A neutral selenium vacancy defect (Vac_Se) (site 2 of 5) in MgZn5SSe5 (#8) (36-site supercell) was studied in DFT-PBEsol, where its calculated widest gap near the Fermi level equals 1.793 eV and its calculated gap between filled and empty levels equals 1.793 eV.
Ba6PtAs2 (barium platinum arsenide) (#12) was studied in DFT (LDA), where its calculated band gap equals 0.0 eV.
Within DFT-r2SCAN, YMn2Ga2C (P4/mmm) is found to have a density of states within about 0.4 eV of the Fermi level of 0.387 states/eV per atom, a spin polarisation near the Fermi level of 25.82 % and a largest spin moment on one atom of 2.846 μB.
The (100) surface plane of YMnSiN (#129) (7.2 Å thin film) was studied in DFT-PBEsol, where its surface energy equals 1.9 J/m².
Within DFT-r2SCAN, L12 AlCu3 is found to have a lattice constant a of 3.644 Å, a density of 7.469 g/cm³, a mean distance to the nearest neighbour of 2.577 Å and a mean distance from Al to its 12 nearest neighbours of 2.577 Å.
The (11-20) surface plane of RaAs2O6 (#162) (9.9 Å thin film) was studied in DFT-HSE06, where its calculated smallest direct gap equals 4.851 eV.
Sc4AsS3 (#139) was studied in DFT-HSE06, where its calculated band gap equals 0.0 eV.
The (11-20) surface plane of RbGaPH (#156) (7.9 Å thin film) was studied in DFT (LDA), where its ionization energy equals 3.7 eV.
SrMo8C9 (R3m) (far pair) was studied in HSE12 (remark: doubtful: it includes the strain energy of another functional's geometry), where its interaction energy of the pair (negative for attraction) equals -0.969 eV.
Within DFT-HSE06, the (110) surface of Hg2SSe (I-42d) (8.5 Å film) is found to have an ionization energy of 5.9 eV.
the Hf-Ru-Al compound Hf3Ru4Al (#166) was studied in r2SCAN+SOC, where its density of states within about 0.4 eV of the Fermi level equals 0.402 states/eV per atom.
The (11-20) surface of CoCu5Sn6 (R-3) (3.5 Å film) was studied in DFT-PBEsol, where its work function equals 4.4 eV.
Within DFT-r2SCAN, the (11-20) surface of La2SbSe (R-3m) (11.1 Å film) is found to have a density of states within about 0.2 eV of the Fermi level of 0.527 states/eV per atom.
Within DFT-r2SCAN, the (100) surface plane of Y2Sc2CSb2 (#139) (4.4 Å thin film) is found to have a mean distance to the nearest neighbour of 2.520 Å, a distance between the film's outermost nuclei of 2.350 Å and a shortest distance between two atoms of 2.153 Å.
Within DFT-PBEsol, the (010) surface plane of BaWN3 (barium tungsten nitride) (#12) (3.9 Å thin film) is found to have a surface energy of 0.7 J/m².
Within DFT-PBEsol, a (100)-oriented film of BaAgSb (barium silver antimonide) (film thickness ~7 Å, plane indexed on the ordered lattice, Au replacing the outermost Ag atoms) is found to have a work function of 3.3 eV.
Within DFT-PBEsol, fluorine incorporated on the oxygen sublattice (F_O) (next to 1 Ge and 1 Si) in GeSiN2O (#7) (sublattice concentration 1/8) is found to have a substitution energy of 1.2 eV.
A neutral nitrogen vacancy defect (Vac_N) (next to 1 Cu) in La3CuN3 (lanthanum copper nitride) (#123) (28-site supercell) was studied in DFT-r2SCAN, where its mean outward shift of the defect site's first shell of neighbours equals -0.048 Å and its largest shift of a host atom equals 0.089 Å.
The (100) surface of Co5Pd2 (C2/m) (8.4 Å film) was studied in DFT (LDA) (remark: doubtful: it includes the strain energy of another functional's geometry), where its surface energy equals 2.6 J/m².
Mg2InN (magnesium indium nitride) (#194) was studied in DFT-r2SCAN, where its density of states within about 0.2 eV of the Fermi level equals 0.249 states/eV per atom.
Within MACE-MPA-0 (machine-learned potential), copper incorporated on the iron sublattice (Cu_Fe) in Be-Fe compound Be12Fe (#139) (sublattice concentration 1/4) is found to have a substitution energy of 1.1 eV.
Within MACE-MPA-0 (machine-learned potential), the Mg-Sc-Ga compound MgScGa (#194) is found to have a formation energy of -0.4 eV per atom.
Within r2SCAN+SOC, a neutral Si vacancy (next to 8 Mo and 2 P) in Mo10Si5P (C2) (32-atom cell) is found to have a density of states within about 0.4 eV of the Fermi level of 0.643 states/eV per atom.
Within DFT-r2SCAN, the Hf-Ti-Rh compound Hf2Ti3Rh (#166) is found to have a density of states within about 0.4 eV of the Fermi level of 1.202 states/eV per atom.